Computed values

[HSEsol] KSnP (R3̄m, #166): mean atomic volume = 29 A^3/atom
[DFT-r2SCAN] NaSbSe₂ (C2/c, #15): mean atomic volume = 27 A^3/atom
[HSE06+D3] Tl₂Hg₃Se₃S (P1̄, #2): mean atomic volume = 26 A^3/atom
[PBE0] Hf₂SiO₆ (I4̄2m, #121): magnetic moment per atom = 0.0 μB per atom
[DFT-r2SCAN] Ca5Ir9B2Sb2 (P-6m2): formation energy = -0.6 eV per atom
[DFT-PBE] ZrNiGa (Pnma), no spin: rigidity modulus = 55 GPa, Young modulus = 146 GPa
[DFT-r2SCAN] ZrRuAl (Cmcm) (remark: the magnetic order is undecided): highest magnetic moment on any atom = 0.52 Bohr magnetons, magnetic polarization J = 0.09 T, absolute value of the spin polarization at EF = 0.0 %, ferromagnetic stabilization energy relative to the lowest competing magnetic order = 3 meV per magnetic atom
[DFT-PBE] NaSnAs (P6₃mc, #186): ρ_calc = 4.13 g/cm3, energy relative to the most stable decomposition products = 30 meV per atom, cohesive energy = 2.71 eV per atom
[DFT-r2SCAN] Mg₂NbN₃ (C2/c, #15): calculated minimum direct band gap = 1.16 eV
[DFT-HSE06] barium digermanide (BaGe₂) (P6₃mc, #186): calculated Eg = 0.6 eV [observed: BaGe2 (orthorhombic, Pnma): band gap = 1.0 eV]
[DFT-r2SCAN] cerium disilicide (CeSi₂) (P6/mmm, #191): ρ_calc = 5.40 g/cm3, energy relative to the most stable decomposition products = -13 meV per atom, cohesive energy = 5.11 eV per atom, DOS(EF) = 0.85 per eV per atom [observed: CeSi2 (body-centred tetragonal, I41/amd): density = 5.31 g/cm³]
[DFT-PBE] BaNd₂PtO₅ (P4/mbm, #127): formation energy = -2.6 eV per atom
[DFT-r2SCAN] Ti₉Ge (Amm2, #38): mean atomic volume = 17 A^3/atom
[DFT-r2SCAN] ScPtCu (P6̄2m, #189): magnetic moment per atom = 0.0 μB per atom
[r²SCAN+U] Pb₂TiTcO₆ (Pc, #7): mean atomic volume = 13 A^3/atom
[r²SCAN+rVV10] cubic rubidium hexafluorogermanate: magnetic moment per atom = 0.0 μB per atom
[r²SCAN+rVV10] LiHfPtTl (F4̄3m, #216): magnetic moment per atom = 0.0 μB per atom
[DFT-r2SCAN] MoNiP (P-62m): ρ_calc = 8.47 g/cm3, energy relative to the most stable decomposition products = -43 meV per atom, cohesive energy = 5.14 eV per atom, DOS(EF) = 0.79 per eV per atom [observed: density = 8.26 g/cm³ (ordered Fe2P (C22) type, measured density)]
[DFT-HSE06] Cu3ScS3 (R-3): calculated minimum direct band gap = 2.20 eV [observed: Cu3ScS3 (trigonal, P-3): band gap = 1.86 eV (thermal gap from conductivity)]
[DFT-r2SCAN] TbScS3 (Cmcm): mean atomic volume = 21 A^3/atom
[DFT-r2SCAN] ThMn₂GaC (Cmcm, #63): magnetic moment per atom = 0.0 μB per atom
[r²SCAN+rVV10] BeB2 (P63/mmc): formation energy = 0.1 eV per atom [observed: BeB2 (phase not stated): formation enthalpy = -15.5 kcal/mol (298 K)]
[DFT-r2SCAN] Sr₅Fe₆O₈N₄ (C2, #5): formation energy = -1.6 eV per atom
[DFT-HSE06] CaSO4 (I-4): calculated Eg = 6.6 eV